DFT results

Task: estimate the r²SCAN result for the (110) CdTeO₂F₂ surface [Cmcm].
Answer: E_vac − E_VBM 7.41 eV